We ran r2SCAN on Sb substitution for Si at the Σ11 (113)[1$\bar{1}$0] symmetric tilt GB in fluorite CoSi$_{2}$ (substitutional at the most open Si site, one solute per 0.94 nm²) (remark: not checked against measurements) and found that its energy change on moving the solute from a substitutional site in bulk CoSi$_{2}$ to the segregation site is -0.51 eV.